Task: estimate the rev-vdW-DF2 result for the band of the Si-H stretch of SiH bonded to three Si (one mode per cell) beside the reacting site before the step H2O(g) → OH* + H* (at the two atoms of one dimer (bare Si and bare Ge)) on otherwise H-covered Si(001)-2×1 (2.4 nm² cell).
Answer: d_avg of the bonds involved in the stretching mode 1.505 Å

Task: estimate the RPBE result for Si at the coincidence interface between Ir(111) and bcc Ta(110) (areal solute density 1/0.77 nm⁻², commensurate 6:5 surface cells, θ = 19.5°, ε(Ta) = 0.8%, -1.3%) (remark: the same calculation in r2SCAN missed its lab check; an idealized interface, with no sites tried inside the Ta; the conductor would break within itself first).
Answer: ΔW_sep per solute atom (Rice-Wang), solute on the Ta fracture surface, negative for embrittlement -0.07 eV

Q: What does r2SCAN give for an O atom (bonded to 1 In and 2 Ga; 2.58 Å from the defect) at an O vacancy (charge +2; the missing O was bonded to 2 In and 1 Ga; nearest metals In at 2.2 Å, In at 2.3 Å, Ga at 2.8 Å, Ga at 3.3 Å and Ga at 3.5 Å) in amorphous In-Ga-O with In:Ga = 1:2 (remark: not checked against measurements; a learned potential made the glass; includes a lasting rearrangement of the glass; without the cell's charged background, about 0.2 eV higher per unit of positive charge; with the core hole its sign may differ)?
A: The initial-state O 1s core-level binding energy shift relative to the O average in the defect-free film is 0.94 eV and the initial-state oxygen 1s core-electron binding energy minus that of the same atom without the defect is 0.59 eV.

Q: What does r2SCAN give for a Cᵢ-P_C pair in 4H-carborundum (at the h site of C, total magnetic moment 0 μ_B for q = +3 and 1 μ_B for q = +2, metastable configuration for q = +2) (remark: it has rearranged away from the named sites; the pair isn't bound at some charges)?
A: The mass-weighted lattice relaxation ΔQ between the +3 and +2 charge states is 1.50 amu^½ Å and the largest atomic displacement between the +3 and +2 charge states is 0.20 Å.

Q: What does HSE06//r2SCAN+rVV10 give for the removal of one surface atom as WO2Br2(g) on initially bare m-WO₃(001) at an oxygen replacement density of 1.8 nm⁻², with 2 Br taking the place of each O (cell area 1.08 nm²) (remark: not checked against measurements; an upper bound)?
A: The removal energy at the easiest site found, with any ligands taken from the surface is 2.05 eV.

Q: What does DD-PBE0 on HSE06 geometries give for a La_Zr-C_O pair in monoclinic zirconium(IV) oxide (charge 0, spin 1/2, on the O site with 4 Zr at a mean 2.21 Å, about C1 symmetry, nucleus: Zr with 6 O at 2.02 to 2.39 Å and 1 C at 2.15 Å, 2.15 Å from the atom with the most spin) (remark: the isotropic part lacks core polarization)?
A: The Zr-91 spin-dipolar hyperfine constant A_dip (A∥ = A_iso + 2A_dip) is -1.35 MHz.

Q: What does RPBE//rev-vdW-DF2 give for MoBr₄(ads) → MoBr₃(ads) + Br(ads) on MoSi₂(112) (tetragonal, Si termination, I precoverage 5.6 nm⁻²) (A = 1.24 nm²) (remark: the surface itself rearranges; the layer rearranges into a higher form than its reference, and a lower one may exist; the search may have missed a lower arrangement of the layer; the reactant is unbound in this method, so this means little)?
A: The activation barrier relative to the adsorbed reactant is 0.92 eV.

Task: estimate the ωB97X-D3(BJ) result for gaseous IrCp(vtms)(CO) (name: carbonyl(cyclopentadienyl)(vinyltrimethylsilane)iridium).
Answer: length of the shortest bond between central Ir and ligand C 1.837 Å, longest centre–ligand distance r_max(Ir–C) 2.305 Å, ∠(C–Ir–Cp_cent) 134 deg, C-Ir-vtms angle 89 degrees and Cp-Ir-vtms angle 137 degrees

Q: What does harmonic transition-state theory on RPBE//rev-vdW-DF2 give for the reaction Ru(CH2CHCHCH2)(PhEt)* → Ru(cyclo[C(CH2CH2)CHCHCHCHCH])(CH2CHCHCH2)* + H* on Ru(10-15) precovered with 5.9 CO per nm² (1.69 nm² cell, PhEt: ethylbenzene) (remark: an adsorbed state may be short-lived; may be too fast, as any rise to the separated fragments isn't counted)?
A: The log10 k_f(200 °C) in s⁻¹ is -4.3, the log10 k_f(300 °C) in s⁻¹ is -1.5 and the log10 k_f(400 °C) in s⁻¹ is 0.5.

Q: What does HSE06 on r2SCAN geometries give for an O atom (bonded to 3 In at 2.11 Å) in non-crystalline In–Ga–Zn oxide with [In]:[Ga]:[Zn] = 4:1:1 (non-defective cell, melt-quench realization 5) (remark: such values missed their lab check; a learned potential made the glass)?
A: The C_Q(¹⁷O) is 3.70 MHz.

Task: estimate the RPBE result for Al interface diffusion at the Rh(111) ∥ α-quartz SiO₂(0001) CSL interface (O-terminated) (13:4 lattice match, 13.9° rotation, strains of -1.5% and -1.5% in SiO₂) (remark: the same calculation in r2SCAN missed its lab check; an idealized interface; metastable, as the host can rebuild around the defect).
Answer: relative energy of the Al interstitial or interstitialcy, referenced to the most stable Al state there 0.99 eV

Task: estimate the PBEsol on HSE06 geometries result for a Fe_Ga-As_N pair in GaN (gallium mononitride) (charge +1, spin 2, about C3v symmetry, nucleus: As with 1 Fe at 2.30 Å and 3 Ga at 2.32 Å, part of the defect, 2.3 Å from the atom with the most spin) (remark: may be spin-contaminated).
Answer: eQV_zz/h at the ⁷⁵As nucleus 180 MHz and site spin magnetisation (Voronoi-cell integration) -0.053 electrons